| crystal | space group | case | method | result |
|---|---|---|---|---|
| PtMo | Pmma | +1% axial strain in the [001] direction | GGA-PBEsol | density of states within about 0.2 eV of the Fermi level 0.724 states/eV per atom; mean Fermi velocity 3.764 10⁵ m/s; energy relative to the unstrained cell 1.917 meV/atom; uniaxial stress, positive in tension 4.232 GPa |
| ZnCu2Ti | Fm-3m | - | revTPSS | density of states within about 0.2 eV of the Fermi level 0.414 states/eV per atom; mean Fermi velocity 4.403 10⁵ m/s |
| Si7C | Amm2 | +2.25% shear strain between [100] and [001] | LAK | density of states within about 0.2 eV of the Fermi level 0.032 states/eV per atom |
| InZr2N | P6_3/mmc | +2% equibiaxial strain in (11-20) | GGA-PBEsol | density of states within about 0.2 eV of the Fermi level 0.418 states/eV per atom; energy relative to the unstrained cell 11.54 meV/atom; mean in-plane stress, positive in tension 5.339 GPa |
| Al4Pt2Co | R-3m | -1.2% equibiaxial strain in (0001) | AM05 | density of states within about 0.2 eV of the Fermi level 0.184 states/eV per atom; energy relative to the unstrained cell 4.421 meV/atom; mean in-plane stress, positive in tension -4.048 GPa |
| Ru2MoWTa4 | Amm2 | - | GGA-PBEsol | density of states within about 0.2 eV of the Fermi level 0.335 states/eV per atom; shear modulus (Hill average) 123.0 GPa; Young's modulus (Hill average) 320.0 GPa; Poisson's ratio (Hill average) 0.301; longitudinal speed of sound in a polycrystal 5.242 km/s; transverse speed of sound in a polycrystal 2.797 km/s |
| PtCoRuW | Pmmm | - | r2SCAN+rVV10 | density of states within about 0.2 eV of the Fermi level 0.497 states/eV per atom; mean Fermi velocity 4.423 10⁵ m/s; spin polarisation near the Fermi level 12.80 %; largest spin moment on one atom 1.427 μB |
| IrRuMoMg | F-43m | - | PBEsol+SOC | density of states within about 0.2 eV of the Fermi level 1.225 states/eV per atom |
| MoZrSi6 | P4/mmm | keeping the ZrMoAl6 lattice | HISS | density of states within about 0.2 eV of the Fermi level 0.501 states/eV per atom; spin polarisation near the Fermi level 14.59 %; largest spin moment on one atom 0.981 μB |
| W4Ta | R-3m | - | r2SCAN meta-GGA | density of states within about 0.2 eV of the Fermi level 0.360 states/eV per atom |
| La2Ir2Ni | Immm | +1.5% biaxial strain in the (001) plane | GGA-PBEsol | density of states within about 0.2 eV of the Fermi level 0.504 states/eV per atom; energy relative to the unstrained cell 6.489 meV/atom; mean in-plane stress, positive in tension 3.319 GPa |
| CrB-type niobium monoboride | Cmcm | +4.5% equibiaxial strain in (010) | r2SCAN meta-GGA | density of states within about 0.2 eV of the Fermi level 0.225 states/eV per atom; mean Fermi velocity 5.376 10⁵ m/s; energy relative to the unstrained cell 82.76 meV/atom; mean in-plane stress, positive in tension 23.89 GPa |